Calculated properties

When Al(CH3)2Cl/Al3Ti(110) (Al-terminated, Al precoverage 17.1 nm⁻²) (in-plane cell area 1.4 nm²) is calculated with rev-vdW-DF2, the shortest bond from adsorbate Al to surface Al is 2.71 Å, the shortest bond from adsorbate Cl to surface Al is 2.37 Å, the Al-C bond length within the adsorbate is 1.97 Å and the Al-Cl bond length within the adsorbate is 2.35 Å. When Al(CH3CH(CH2)CH3)3(ads) on Ni2Al3(10-11) (Al termination) is calculated with rev-vdW-DF2 (remark: some starts fell apart, so it may be short-lived), the shortest bond from adsorbate Al to surface Al is 2.87 Å, the shortest bond from adsorbate C to surface Al is 2.26 Å, the longest Al-C bond length within the adsorbate is 2.21 Å and the longest C-C bond length within the adsorbate is 1.55 Å. We ran rev-vdW-DF2 on Al(CH3)2Cl adsorbed on Al-terminated RuAl(100) precovered with 1.9 chd per nm² (1.61 nm² cell, chd: 1,3-cyclohexadiene) and found that its shortest bond from adsorbate Al to surface Al is 2.60 Å, its shortest bond from adsorbate Al to surface Ru is 2.60 Å, its shortest bond from adsorbate C to surface Al is 2.27 Å, its shortest bond from adsorbate Cl to surface Al is 2.40 Å, its longest Al-C bond length within the adsorbate is 2.10 Å and its Al-Cl bond length within the adsorbate is 2.34 Å. We ran rev-vdW-DF2 on Al(CH3)3 adsorbed on Al-terminated γ-TiAl(110) precovered with 17.5 Al per nm² (in-plane cell area 1.37 nm²) (remark: an adsorbed state may be short-lived) and found that its shortest bond from adsorbate Al to surface Al is 2.64 Å, its shortest bond from adsorbate C to surface Al is 2.13 Å and its longest Al-C bond length within the adsorbate is 2.28 Å.